formula & symmetry & theory & remark & energy of mixing from Sr2GaSbO6 and Ca2GaSbO6 in the I4/m structure [meV/atom] \\
\hline
tetragonal SrCaGaSbO6 & I-4, no. 82 & mBEEF & doubtful: the cell and its end members may not have kept one structure & 5.127 \\